r2SCAN gives a (11-20) slab of La3BeAlO7 (P6_3, #173) (remark: on (11−20), C next to La, H to O) a DFT-r2SCAN energy of side-by-side CH4 dissociation products of 0.70 eV.
r2SCAN+rVV10 gives Bi2Ni(TeO6)(SeO4)2 (P-31c, #163) an enthalpy of formation of -1.0 eV atom⁻¹.
r2SCAN gives Ti2AgC (P6_3/mmc, #194) (remark: the magnetic order is undecided) a maximum local magnetic moment of 0.11 Bohr magnetons, a magnetization of 0.11 T and a magnitude of the spin polarization at the Fermi level of 32 %.
HSE06 predicts that MgCdNiO4 (Imma, #74) has a calculated Eg (direct) of 1.81 eV and a calculated Eg (with SOC) of 1.61 eV.
r2SCAN+D4 predicts that YSc3Hf5Ge8Se24 (Cm, #8) has a density of 5.82 g cm⁻³, an energy above the convex hull of competing phases of 40 meV per atom and a DOS at EF of 0.16 per eV per atom.
r2SCAN (on a learned potential's structures, which DFT didn't relax again where its forces were small, with any size correction from that potential's own relaxations) predicts that strontium lanthanum aluminate (I4mm, #107) (ion: Cu, by: interstitial, directions: 1) (remark: here with no correction for the supercell's size) has an Em (Cu_i, lowest-barrier path) of 0.71 eV.
r2SCAN predicts that CoRu7 (P-6m2) has a net magnetic moment μ of 0.0 μB per atom.
r2SCAN gives ZnBe3O4 (P-43m) a density of 4.04 g cm⁻³, an energy above the convex hull of competing phases of 122 meV per atom and a cohesive energy of 5.53 eV atom⁻¹.
r2SCAN gives NaBa2Sr2SiS4 (P-4, #81) an enthalpy of formation of -1.9 eV atom⁻¹.
a learned potential (on structures that it relaxed and DFT didn't) gives silver tantalate (R-3c, #167) (ion: O, by: vacancy, directions: 1) a diffusion barrier of oxygen vacancies along the easiest route, computed with a machine-learning force field (MLFF) of 0.61 eV.
r2SCAN gives Ti8MoC6Sb2 (Cm) a net magnetic moment μ of 0.0 μB per atom.
HSE06+D3 predicts that Ge2As4S9F2 (C2/m, #12) has an enthalpy of formation of -0.5 eV atom⁻¹.
a learned potential, on a structure that the potential relaxed and DFT didn't predicts that BaCu6Al5 (I-42d, #122) has a MLIP-relaxed volume (no DFT relaxation) of 15.59 Å³/atom, a MLIP formation energy (MLIP-relaxed structure, no DFT relaxation) of -0.249 eV atom⁻¹ and an energy relative to competing phases from a machine-learning potential, on a geometry optimized with the potential but not with DFT of 9 meV per atom.
r2SCAN predicts that Co7Ge4 (Cm, #8) has a net magnetic moment μ of 0.0 μB per atom.
r2SCAN+rVV10 gives a (-141) slab of Hg10GeTcSe4S8 (P1, #1) a surface formation energy of 0.3 J/m2.
the study of adsorption in HSE06 (starting from r2SCAN's structures) gives a (0001) slab of Pt8PTe7 (R3m, #160) a hybrid-DFT (HSE06) adsorption energy for *H of -0.25 eV.